We ran PBEsol on HSE06 geometries on a nearest-neighbor V(B)–N(B) pair in h-boron nitride (P6_3/mmc, No. 194) (at the measured lattice, charge 0, spin 1/2, about Cs symmetry, nucleus: N with 3 B at 1.44 to 1.49 Å, 2.46 Å from the atom with the most spin) and found that its a_iso(¹⁴N) is 8.93 MHz, its ¹⁴N anisotropic hyperfine constant b (A∥ = a + 2b) is 1.49 MHz and its integrated spin magnetization in the atom's Voronoi volume is 0.024 electrons.
When a nearest-neighbor Be(i)–Mn(Ga) pair in gallium mononitride (charge +1, spin 5/2, about Cs symmetry, nucleus: N with 1 Be at 1.66 Å, 3 Ga at 1.98 to 2.06 Å and 1 Mn at 2.18 Å, 2.18 Å from the atom with the most spin, mean of 2 alike) is calculated with DD-PBE0 on HSE06 geometries, the a_iso(¹⁴N) is 2.96 MHz, the ¹⁴N anisotropic hyperfine constant b (A∥ = a + 2b) is 0.46 MHz, the ¹⁴N nuclear quadrupole coupling constant is -1.15 MHz and the integrated spin magnetization in the atom's Voronoi volume is 0.068 electrons.
When a nearest-neighbor Zr(Al)–Mg(Al) pair in aluminium nitride (charge +1, spin 1/2, about Cs symmetry, nucleus: N with 4 Al at 1.89 Å, 2.9 Å from the atom with the most spin) is calculated with DD-PBE0 on HSE06 geometries, the a_iso(¹⁴N) is 2.28 MHz, the ¹⁴N anisotropic hyperfine constant b (A∥ = a + 2b) is 3.29 MHz, the ¹⁴N nuclear quadrupole coupling constant is 0.40 MHz and the integrated spin magnetization in the atom's Voronoi volume is 0.058 electrons.